DFT results

An In atom (with a share of the trapped electrons; neighbours O at 2.17, 2.31 and 2.47 Å; nearest metal Ga at 2.87 Å; 1.45 Å from the defect) at an O vacancy with one H 2.0 Å away (charge -1; as H on metal; the missing O was bonded to 1 In and 2 Ga; the metals nearest to the vacant site are In at 1.5 Å, Ga at 2.0 Å, Ga at 2.6 Å, Zn at 3.3 Å and Ga at 3.4 Å) in amorphous multicomponent oxide with In, Ga and Zn cations in a mole ratio of 2:3:1 was studied in LAK on r2SCAN geometries (remark: such values missed their lab check, which had only other elements; a learned potential made the glass; it may ionize in a larger cell; metals trap two of the electrons, and in HSE06 such forms are almost never as stable as charge +1; the sign means little, as η is near 1), where its quadrupole coupling constant C_Q of ¹¹⁵In equals -287 MHz and its quadrupolar asymmetry parameter η_Q equals 0.95.
Within LAK on r2SCAN geometries, an In atom (with a share of the trapped electrons; neighbours O at 2.10, 2.19 and 2.26 Å; nearest metal In at 3.26 Å; 1.86 Å from the defect) at an O vacancy (charge 0; the missing O was bonded to 4 In; nearest metals In at 1.9 Å, In at 2.3 Å, In at 2.5 Å, In at 2.7 Å and Zn at 3.1 Å) in amorphous InZnO_x (In/Zn = 5/1) (remark: such values missed their lab check, which had only other elements; a learned potential made the glass; it may ionize in a larger cell) is found to have a quadrupole coupling constant C_Q of ¹¹⁵In of -275 MHz and a quadrupolar asymmetry parameter η_Q of 0.30.
Within DFT (r2SCAN), an In atom (with a share of the trapped electrons; neighbours O at 2.08, 2.17, 2.29 and 2.38 Å; nearest metal Ga at 2.71 Å; 4.93 Å from the defect) at interstitial H (charge -1; as a hydroxyl; nearest metals Ga at 2.4 Å, Ga at 2.5 Å, In at 3.1 Å, Ga at 3.3 Å and Ga at 3.3 Å) in amorphous multicomponent oxide with In, Ga and Zn cations in a mole ratio of 1:2:1 (remark: such values missed their lab check, which had only other elements; a learned potential made the glass; metals trap two of the electrons, and in HSE06 such forms are almost never as stable as charge +1; includes a lasting rearrangement of the glass) is found to have a quadrupole coupling constant C_Q of ¹¹⁵In of -276 MHz and a quadrupolar asymmetry parameter η_Q of 0.62.
An In atom (bonded to 6 O; 3.29 Å from the defect) at interstitial H (charge +1; as a hydroxyl; nearest metals Ga at 2.3 Å, Ga at 2.5 Å, Ga at 2.6 Å, Ga at 2.7 Å and Ga at 2.9 Å) in amorphous In-Ga oxide (In:Ga = 1:5) was studied in DFT (r2SCAN) (remark: such values missed their lab check, which had only other elements; a learned potential made the glass), where its quadrupole coupling constant C_Q of ¹¹⁵In equals 216 MHz and its quadrupolar asymmetry parameter η_Q equals 0.61.
Within HSE06 on r2SCAN geometries, an In atom (bonded to 5 O at 2.08 to 2.16 Å) in amorphous In-Ga-Zn oxide (In:Ga:Zn = 3:2:1) (defect-free, quenched sample 6) (remark: such values missed their lab check, which had only other elements; a learned potential made the glass) is found to have a quadrupole coupling constant C_Q of ¹¹⁵In of -131 MHz.
An In atom (with a share of the trapped electrons; neighbours O at 2.07, 2.12 and 2.13 Å; nearest metal In at 2.86 Å; 1.89 Å from the defect) at an O vacancy (charge 0; the missing O was bonded to 2 In and 2 Zn; nearest metals In at 1.9 Å, In at 1.9 Å, Zn at 2.2 Å, Zn at 2.3 Å and Ga at 3.4 Å) in melt-quenched amorphous InGaZnO4 (quench rate 3 K/ps) was studied in HSE06 on r2SCAN geometries (remark: such values missed their lab check, which had only other elements; a learned potential made the glass), where its quadrupole coupling constant C_Q of ¹¹⁵In equals 247 MHz and its quadrupolar asymmetry parameter η_Q equals 0.86.
An In atom (bonded to 5 O; 3.72 Å from the defect) at an O vacancy (charge 0; the missing O was bonded to 4 In; nearest metals In at 1.8 Å, In at 1.9 Å, In at 1.9 Å, In at 3.6 Å and In at 3.7 Å) in amorphous multicomponent oxide with In, Ga and Zn cations in a mole ratio of 5:1:3 was studied in DFT (r2SCAN) (remark: such values missed their lab check, which had only other elements; a learned potential made the glass), where its quadrupole coupling constant C_Q of ¹¹⁵In equals -300 MHz and its quadrupolar asymmetry parameter η_Q equals 0.49.
Within HSE06 on r2SCAN geometries, an In atom (bonded to 5 O at 2.06 to 2.37 Å) in amorphous InZnO_x (In/Zn = 1/5) (pristine, quenched model 4) (remark: such values missed their lab check, which had only other elements; a learned potential made the glass) is found to have a quadrupole coupling constant C_Q of ¹¹⁵In of -271 MHz.